formula	method	d_min(Si–Cu), adsorbate Si to surface Cu [angstrom]	d_min(I–Cu), adsorbate I to surface Cu [angstrom]	intramolecular Si–H bond length of the adsorbed species [angstrom]	intramolecular Si–I bond length of the adsorbed species [angstrom]
SiHI adsorbed on Cu(111)	rev-vdW-DF2	2.31	2.73	1.50	2.66